Within r²SCAN+rVV10, C4H8Cl2CoO2 (space group C2/c, no. 15) (300 K) is found to have a median free path (heat carriers) of 3.6 nm and a median lifetime (heat carriers) of 1.6 ps.
The 197Au Mössbauer spectrum of Cs2AuTaSe4 (space group Fddd) was studied in r²SCAN+rVV10, where its quadrupole splitting (Au) equals -1.46 mm/s, its field gradient Vzz (Au) equals -13.7 ×10²¹ V/m² and its field gradient's asymmetry (Au) equals 0.15.
Co3FeN4 (space group I-42m, no. 121) was studied in DFT-r2SCAN, where its Curie Weiss temperature equals 154 K.
melt-quenched amorphous nickel-tantalum-phosphorus (72 at.% Ni, 23 at.% Ta and 5 at.% P) was studied in DFT-r2SCAN (remark: a learned potential made the glass; the density missed its lab check), where its mean coordination by solid-angle shells equals 12.083 and its mean bond length by solid-angle shells equals 2.576 Å.
BaN (space group C2/m, no. 12) (300 K) was studied in r²SCAN+rVV10, where its four phonon percent of heat carrying phonons scattering equals 12.
Within DFT-r2SCAN, the neutral V_In defect in Pd5InSe (space group P4/mmm, no. 123) (In-rich) (remark: ends as Pd on In's site, 4.9 Å from a vacancy of Pd) is found to have a change of net moment of 0.0 μB.
Within DFT-r2SCAN, HfTi4Ir (space group C2/m, no. 12) is found to have a Curie Weiss temperature of -14 K.
Within DFT-r2SCAN, Ti4AuInN2 (space group P-6m2) is found to have a field gradient Vzz (Au) of -38.1 ×10²¹ V/m², a field gradient's asymmetry (Au) of 0.00, a quadrupole coupling size (Au) of 504 MHz and a highest NQR line (Au) of 252 MHz.
Within DFT-r2SCAN, Os-189 Mossbauer data on K2Na3OsO6 (space group C2/m, no. 12) is found to have a quadrupole coupling (Os) of 10.92 mm/s, a field gradient Vzz (Os) of 15.3 ×10²¹ V/m² and a field gradient's asymmetry (Os) of 0.42.
Within DFT-r2SCAN, BaAu2Ga3 (space group P6/mmm, no. 191) is found to have a quadrupole coupling size (Au) of 225 MHz and a highest NQR line (Au) of 113 MHz.
Within r²SCAN+rVV10 shifted to the HSE06 gap, HgAsS2Br (space group P2_1/m, no. 11) is found to have a direct absorption at 589 nm of 37 per μm.
Within DFT-r2SCAN, YbAgGe (space group P-62m, no. 189) is found to have a colour CIELAB (a*) of 1 and a colour CIELAB (b*) of -1.